Calculated properties

[r²SCAN] tetragonal Ru-Rh-Pt compound RuRh2Pt in No. 139, (100) face, 7.6 Å slab: surface energy = 2.75 J/m2
[GGA-PBEsol] Ba2SrMnS4O2 in I4/mmm: energy of formation = -1.56 eV/atom
[EAM (force field)] tetragonal Co-Pt compound CoPt8 in No. 139: lowest optical phonon at the zone centre (negative if imaginary) = 82.07 cm⁻¹
[r²SCAN] Ga7AlSb8 in R3m, neutral Sb vacancy (site 7 of 8), 48-atom cell: mean outward shift of the defect site's first shell of neighbours = -0.451 Å, largest shift of a host atom = 0.799 Å
[DD-RSH-CAM] monoclinic Cd2MnSbO6 in No. 12, substitutional In on the Cd site (In_Cd), substituted fraction x = 1/8 (remark: not the ground state; doubtful: the k-mesh, or the interpolation on it, may be too coarse): theoretical gap between filled and empty levels = 0.398 eV
[optPBE-vdW] trigonal Co-Ni-Cu compound Co2Ni2Cu in No. 164, (10-10) face, 6.4 Å slab (remark: doubtful: it includes the strain energy of another functional's geometry): surface energy = 2.46 J/m2
[r²SCAN] monoclinic Fe-Pt-Pd-Ni compound FePt2Pd2Ni3 in No. 10: density of states within about 0.4 eV of the Fermi level = 0.759 states/eV per atom, spin polarisation near the Fermi level = -57.82 %, shear modulus (Hill average) = 88.16 GPa, Young's modulus (Hill average) = 230.8 GPa, largest spin moment on one atom = 3.356 μB, Poisson's ratio (Hill average) = 0.309
[HISS] rhombohedral cesium tin mercury bromide Cs2SnHgBr6 in No. 148, (10-10) face, 9.2 Å slab (remark: doubtful: the cells may differ in a second way, such as a distortion that only some of them made, so their differences needn't come from the stated change): ionization energy = 6.72 eV
[EAM (force field)] rhombohedral Co-Pt-Ni compound CoPtNi3 in No. 160: lowest optical phonon at the zone centre (negative if imaginary) = 57.82 cm⁻¹
[HSE] zircon-type ZrSiO4, substitutional Pd on the Si site (Pd_Si), substituted fraction x = 1/6 (remark: doubtful: it includes the strain energy of another functional's geometry): substitution energy = 11.46 eV
[GGA-PBEsol] KHgSe in C2/m: volume = 30.2 Å³/atom
[HSE] CsTl2NbTe4 in I-42m, (100) surface, 16.4 Å film: mean distance to the nearest neighbour = 2.926 Å, distance between the film's outermost nuclei = 15.74 Å, shortest distance between two atoms = 2.577 Å
[HSE12s] rhombohedral Al3B2P3As2 in No. 160, neutral antisite As on the Al sublattice (As_Al) (next to 3 As and 1 P), 70-atom simulation cell: theoretical gap between filled and empty levels = 0.791 eV
[revTPSS] rhombohedral sodium mercury phosphide Na4HgP2 in No. 166, (11-20) face, 12.4 Å slab: electron affinity = 2.68 eV
[HSEsol+SOC] monoclinic vanadium nickel germanide VNiGe in No. 11, (010) face, 6.1 Å slab: work function = 4.76 eV
[rev-vdW-DF2] Sr3Zn11 in Immm (remark: doubtful: it includes the strain energy of another functional's geometry): energy of formation = -0.22 eV/atom